Within DFT (LDA), cadmium selenide (Fm-3m, No. 225) (remark: doubtful) is found to have a density of states within about 0.2 eV of the Fermi level of 0.226 states/eV per atom.
Within DFT-r2SCAN, Ru9Rh (P-6m2, No. 187) (-1% (0001) biaxial strain) is found to have a volume of 13.4 Å³ per atom.